We ran GGA-PBE on the (100) surface of ZrO2 (P42/nmc) (7.2 Å film) and found that its ionization potential is 5.85 eV.
We ran rev-vdW-DF2 on AlB5N6 (P-62m) (remark: doubtful: the cell and its end members may not have kept one structure) and found that its mixing enthalpy with respect to P-6m2 BN and P-6m2 AlN is 158.6 meV per atom.